dolomite-type SrMg(CO₃)₂; r2SCAN; electron polaron coupling constant α 6.29; Frohlich coupling strength for holes 11.9; average LO phonon energy 48 meV
α-zirconium; r2SCAN; elastic compliance sum S11 + S12 at 0 K 5.90 1/TPa; elastic compliance S13 at 0 K -2.19 1/TPa; elastic compliance S33 at 0 K 7.58 1/TPa